DFT (r2SCAN) predicts that InPS4 in I-4 (calculated at 600 K) has a median mean free path of heat-carrying phonons of 19 nm, a median speed of heat-carrying phonons of 2.0 km s⁻¹ and a κ-weighted median phonon relaxation time of 8.6 ps.
r2SCAN+U and HSE06 gives Cs2MnF6 in Fm-3m an electronic dielectric constant of 2.16, an ionic contribution to the dielectric constant of 2.84, an optical index n of 1.47, a birefringence of 0.000, a sub-gap reflectivity R of 0.036 and an electronic polarizability volume of 11.9 Å³ per formula unit.